NiSb2 (Pa-3) by SevenNet-0 (machine-learned potential) => formation energy -0.22 eV per atom; vs measured: NiSb2 (ε, Pnnm): formation enthalpy -74.1 kJ/mol
cubic CaMgAg4 (F-43m, cubic), Cd_Mg, 1-in-4 replacement by r2SCAN+D3(BJ) => density of states within about 0.4 eV of the Fermi level 0.449 states/eV per atom
tetragonal InAlBi2 (110) (I-42d, tetragonal), 9.3-Å-thick slab by rev-vdW-DF2 => ionization energy 4.43 eV
orthorhombic BeHgS2 (100) (Pmn2_1, orthorhombic), 3.7-Å-thick slab by DFT-HSE06 => calculated smallest direct gap 3.493 eV
tetragonal Ti2VGe2 (100) (P4/mbm, tetragonal), 9.8-Å-thick slab by BEEF-vdW => magnetic moment 0.30 μB per atom
monoclinic ScGa2InO6 (C2/c, monoclinic) by DFT-PBEsol => formation energy -2.29 eV per atom
tetragonal Cs3RbBr4 (I4/mmm, tetragonal), neutral O_i, 32-atom supercell, referenced to the pure elements by DFT (LDA) (remark: doubtful: it includes the strain energy of another functional's geometry) => formation energy 0.56 eV
triclinic AgZnGaSe3 (P1, triclinic) by PET-OMAD-S (machine-learned potential) => volume 23.7 Å³ per atom
monoclinic PbMn2I6 (C2/m, monoclinic), atomically thin sheet, 1 ML by rVV10 => largest spin moment on one atom 4.534 μB
trigonal Sn2S3Te (P3m1, trigonal), neutral Sn_i, 24-atom supercell by r2SCAN+D3(BJ) => density of states within about 0.4 eV of the Fermi level 0.305 states/eV per atom
KNa2 (P63/mmc), (10-10) surface, 19.0 Å film by SOGGA => work function 2.42 eV
Mg8In (I4/mmm), neutral O interstitial, 27-atom cell by DFT-r2SCAN => largest shift of a host atom 0.070 Å